Computed values

- Ni4CoFeS8 (F-43m): r2SCAN average net Bader charge per Ni atom 0.78 e, average net Bader charge per Co atom 0.83 e, average net Bader charge per Fe atom 1.07 e, average net Bader charge per S atom -0.63 e
- monoclinic Ag2SnAsTe4 (No. 10): r2SCAN+rVV10 elastic stiffness C46 12.3 GPa
- In5Al (Cm): r2SCAN cell volume per atom 25.2 A^3/atom
- tetragonal RbSrUO4 (No. 107): HSE06 magnitude of the largest U magnetic moment within atomic spheres 0.84 μB
- tetragonal Ca2Ni3RhGa4 (No. 115): r2SCAN Bader volume averaged over Ca sites 13.3 Å3, Bader volume averaged over Ni sites 17.2 Å3, Bader volume averaged over Rh sites 21.1 Å3, Bader volume averaged over Ga sites 17.0 Å3
- orthorhombic Ti2CoNi (No. 38): r2SCAN Bader volume averaged over Ti sites 10.1 Å3, Bader volume averaged over Co sites 16.7 Å3, Bader volume averaged over Ni sites 16.3 Å3
- rhombohedral SrPd6Ga12 (No. 166): r2SCAN real permittivity ε′ at 633 nm -6.7, imaginary part of the relative permittivity at 633 nm 31
- tetragonal Mg4ZrAu5 (No. 123): r2SCAN mean interband ε″ (800–2500 nm) 44
- orthorhombic aluminium sulfide (Al2S3) (No. 36): r2SCAN+rVV10 shifted to the HSE06 gap refractive index n along [100] at λ = 589 nm 2.37, refractive index at 589 nm for light polarized along b 2.31, n (E ∥ c, λ = 589 nm) 2.43
- Ti6RhSb2 (P-62m): r2SCAN real permittivity ε′ at 633 nm -1.6, imaginary part of the relative permittivity at 633 nm 21
- orthorhombic Sc5BiSb4 (No. 71): r2SCAN+rVV10 EFG tensor eigenvalue Vzz for Bi -3.45 ×10²¹ V/m², Bi quadrupolar asymmetry parameter ηQ 0.20, unsigned quadrupole coupling constant (QCC) of Bi 35.2 MHz, max. NQR freq. (Bi) 5.85 MHz
- trigonal Ti3VC2As2 (No. 156): r2SCAN average net Bader charge per Ti atom 1.59 e, average net Bader charge per V atom 1.36 e, average net Bader charge per C atom -1.95 e, average net Bader charge per As atom -1.11 e